We ran rev-vdW-DF2 on the band of the C-H stretch of CH3 bonded to N (the lower in wavenumber of 2 such; one mode per cell) at the reacting site after the step SiMe3(NMe2) → SiMe3* + NMe2* on bare InP(110) surface with no adsorbates (supercell cross-section 1.5 nm²) (remark: the product may have lower forms) and found that its d_avg of the bonds involved in the stretching mode is 1.114 Å.
We ran DFT (r2SCAN) on iodine trapped by the cobalt vacancy in CoSi in P2_13, no. 198 (I coordinated by 6 Co and 7 Si, one Si displaced from its lattice site onto the Co sublattice) (remark: rough, from a coarse k-mesh) and found that its Ω_rel is 19.7 Å3.
When Cl at the O position complexed with a F interstitial defect in baddeleyite (ZrO2) (charge -1, spin 1/2, on the O site with 3 Zr at a mean 2.09 Å, about C1 symmetry, nucleus: Zr with 6 O at 2.12 to 2.30 Å and 1 Cl at 2.48 Å, with the most spin) is calculated with hybrid DFT (HSE06) (remark: hardly checked against measurements for such a metal; much of the isotropic part may be the PAW potential's error; the isotropic part is numerically unsure by about 3 MHz; the orbital term is left out, and may be large; the isotropic part lacks core polarization), the zirconium-91 principal hyperfine coupling (smallest in magnitude) is 55.0 MHz, the intermediate-magnitude principal value of the ⁹¹Zr hyperfine tensor is 70.9 MHz and the largest-magnitude principal value of the ⁹¹Zr hyperfine tensor is 98.0 MHz.
We ran hybrid DFT (HSE06) on La at the Zr position complexed with P at the Si position in zircon (ZrSiO4) (most stable geometry for each charge state) (remark: not checked against measurements) and found that its defect relaxation volume in charge state -2 at EF = E_VBM is 23.1 Å3, its ΔV_rel (q = -2, EF = EC) is 14.3 Å3, its dE_f/dε_∥ ((001) biaxial strain, tension positive, charge state -2, EF = E_VBM) is -339 meV/%, its strain derivative of the defect formation energy for uniaxial stress along [100] (tensile strain positive), charge state -2, EF at the VBM, minimum over defect orientations is -163 meV/% and its upper limit over orientations of the formation energy vs. tensile strain slope, uniaxial stress along [100], charge -2, Fermi energy at the valence band edge is -161 meV/%.
We ran binary-encounter-Bethe (BEB) theory on G0W0 levels//ωB97X-D3(BJ) on gaseous CuF(dmap) (name: (1-dimethylamino-2-propoxo)fluorocopper) (remark: not checked against measurements) and found that its Maxwellian-averaged ionization rate coefficient at an electron temperature of 2 eV is 3.3e-16 m³/s, its Maxwellian-averaged ionization rate coefficient at an electron temperature of 3 eV is 2.9e-15 m³/s, its Maxwellian-averaged ionization rate coefficient at an electron temperature of 5 eV is 2.1e-14 m³/s and its Maxwellian-averaged ionization rate coefficient at an electron temperature of 10 eV is 1.2e-13 m³/s.
When amorphous 5:1:3 indium-gallium-zinc oxide (defect-free) is calculated with HSE06 on r2SCAN geometries (remark: such values missed their lab check; a learned potential made the glass), the mean absolute C_Q(¹⁷O), avg. of 6 quenched samples is 3.15 MHz, the lowest per-sample mean magnitude of the ¹⁷O nuclear quadrupole coupling constant C_Q across 6 quenched samples is 2.93 MHz, the average absolute oxygen-17 quadrupole coupling constant C_Q (largest of 6 quenched samples) is 3.26 MHz, the 1σ of the mean absolute ¹⁷O C_Q over 6 quenched samples is 0.13 MHz, the mean size of the quadrupole coupling C_Q of ⁶⁷Zn, mean over 6 quenched samples is 21.1 MHz and the lowest average absolute ⁶⁷Zn quadrupole coupling constant C_Q of 6 quenched models is 19.9 MHz.
We ran LC-ωPBE-D3(BJ)/SMD//B3LYP-D4 on the cleavage of the Zn–O bond of the Zn(OH)(H2O)2–OGa(OH)2(H2O) cluster by HF in aqueous solution (model of In, Ga, Zn or Sn oxide, e.g. IGZO or ITO) (plus 3 explicit H2O, etchant conc. 1 M, route beginning with attachment of the incoming group to the metal) (remark: this method missed its lab check; the change with temperature is unreliable; the metal has fewer neighbors than in many solids, so may react far more easily than its film; the metal may hold too few waters; ωB97M-V's barriers on metals are below measured ones; forms with a further bridge, which can be much lower, were left out) and found that its log10 of the Eyring rate constant per bond (s⁻¹) at 80 °C and 1 M etchant is 7.7.
We ran LDA on r2SCAN+rVV10 geometries on a substrate-free HfO2 film 6 cation layers thick, cut parallel to the (-111) plane of the monoclinic P21/c crystal (2 H2O per face per 44 Å² cell, 2 Al_Hf and 1 O vacancy, surface-layer dopants) (remark: the same calculation in r2SCAN+rVV10 missed its lab check; includes a lasting rearrangement of the host) and found that its ΔE_seg vs. mid-slab site (< 0 if segregation is favored) is -1.120 eV per Al.
When a Mg interstitial defect in diamond-cubic Ge in Fd-3m, no. 227 (q = +2) is calculated with r2SCAN + T-matrix (remark: not checked against measurements), the lowest resonance frequency in phonon scattering from the phase shifts, including broad resonances is 3.8 THz.
When an O atom (neighbours Zn at 1.88 Å (which has 3 O), Zn at 1.99 Å (4 O), In at 2.25 Å (6 O), In at 2.53 Å (5 O); 2.4 Å from the defect) at an O vacancy (charge +2; the missing O was bonded to 1 Ga and 3 Zn; nearest metals Zn at 2.1 Å, Zn at 2.3 Å, Ga at 2.9 Å, Zn at 2.9 Å and Zn at 3.4 Å) in amorphous In-Ga-Zn oxide (In:Ga:Zn = 1:1:2) (1 eV broadening, energy scale calibrated to ZnO's measured peak) is calculated with r2SCAN with half a core hole (remark: not checked against measurements; a learned potential made the glass), the maximum cross-section σ_max of the 1st of 3 O K-edge absorption peaks is 1.30 Mb, the oxygen K-edge photoabsorption cross section at peak 2 of 3 is 1.06 Mb and the photoabsorption cross-section σ at the 3rd of 3 O K-edge peaks is 0.49 Mb.
When the reactant complex of the gas-phase abstraction Mo(PhEt)2 + CH3 → Mo(cyclo[C(CHCH3)CHCHCHCHCH])(PhEt) + CH4 (doublet; PhEt: ethylbenzene) is calculated with ωB97X-D3(BJ), the molar entropy at 298 K and 1 bar referenced to the isolated reactants is -98.1 J/(mol K), the Hirshfeld fragment charge (first reactant) is 0.00 e and the Nα − Nβ on the first reactant fragment is 0.02.
We ran r2SCAN on r2SCAN+rVV10 geometries on a Si atom (bonded to H and 3 Cl, and to N of the surface) of intact adsorbed SiHCl3 on AlN(10-10) (clean surface) (adsorbate coverage of 1.08 per nm²) (remark: partly dissociated, with a bond stretched by over 18%; at best metastable, as a reacted form is lower) and found that its atoms-in-molecules (AIM) charge on Si in the ground state is 2.86 e, its Bader atomic charge q(Si) in the core-hole final state, hole charge counted is 2.27 e and its adsorbate Bader electron gain in the core-hole state (overstates charge transfer) is 0.45.
We ran B3LYP-D4/C-PCM on the second transition state in the aqueous cleavage of the Si-N bond of Si(NH2)2(OH)-N(SiH3)2 (a cluster model of silicon nitride) by F⁻ with NH4⁺ (3 further explicit waters, etchant at 1 mol/L, its parts already together, associative path; at this point: H transfer) and found that its Si–N distance to the leaving group is 1.753 Å and its magnitude of the unstable-mode frequency is 996 cm^-1.
We ran hybrid DFT (HSE06) on C on O's site next to Si on Hf's site in HfZrO4 in Pc (polar orthorhombic phase, Hf and Zr in alternate (001) planes, charge +1, spin 1/2, on the O site with 2 Hf and 1 Zr at a mean 2.11 Å, about C1 symmetry, nucleus: Hf with 7 O at 2.09 to 2.24 Å, 3.11 Å from the atom with the most spin) (remark: the isotropic part lacks core polarization) and found that its smallest-magnitude principal value of the ¹⁷⁷Hf hyperfine tensor is 22.5 MHz, its principal component of A(¹⁷⁷Hf) with the second-largest magnitude is 22.6 MHz and its largest-magnitude principal value of the ¹⁷⁷Hf hyperfine tensor is 26.5 MHz.
When the gas-phase formation of Rh(CH3)(CO)2 and In(CH3)2Cl from RhCl(CO)2 and In(CH3)3 via ligand exchange is calculated with PBE0-D3(BJ)//ωB97X-D3(BJ) (remark: not checked against measurements), the ΔH_rxn at 298 K is -24.0 kJ/mol.
We ran rev-vdW-DF2 on the band of the bend of OH bonded to Si (the higher in wavenumber of 2 such; one mode per cell) at the reacting site before the step In-O-H* + HfCl4 → In-O-HfCl3* + HCl (earlier: InMe3 binds at O-H and loses Me as CH4, then H2O replaces the grafted group's Me with OH, releasing CH4 (twice)) on α-cristobalite SiO2(101) surface with 4.9 single silanol groups per nm² (supercell cross-section 1.6 nm²) (remark: not checked against measurements) and found that its surface-normal component of the infrared intensity per cell is 10 km/mol.